Calculated properties

CaPt2In7 (I4/mmm, No. 139) by r2SCAN => net spin moment 0.00 μB/atom